DFT results

compound & system & method & remark & result \\
\hline
loss of the acetylacetonate ligand from Ir(acac)(CO)$_{2}$* to give Ir(CO)$_{2}$* + acac* on Ir(211) bearing 2.2 preadsorbed Si per nm² & 1.82 nm² cell, acac: acetylacetonate & RPBE//rev-vdW-DF2 & the saddle has no imaginary mode on a rigid slab & transition-state energy relative to the adsorbed reactant 0.52 eV; E$_{TS}$ − E(gas-phase reactant) -0.41 eV \\
CH$_{3}$OH* → CH$_{3}$O* + H* on Ru(10$\bar{1}$5) with 2.4 Me-amd per nm² & 1.69 nm² cell, Me-amd: N,N'-dimethylacetamidinate & optB88-vdW//rev-vdW-DF2 & the same calculation in rev-vdW-DF2 missed its lab check on clean surfaces' barriers & transition-state energy relative to the adsorbed reactant 0.66 eV; E$_{TS}$ − E(separately adsorbed products) 1.02 eV \\